[r²SCAN+rVV10] unsupported 5-cation-layer Hf0.5Zr0.5O2 (-111) slab cleaved from the monoclinic P21/c phase, Hf and Zr in alternate planes, with 4 × (O replaced by NH) on each face per 44 Å² cell (remark: not checked against measurements): surface stress along the cell's 6.73 Å edge (positive if tensile) = 1.43 N/m, magnitude of the shear surface stress along the cell's 6.73 Å edge = 0.49 N/m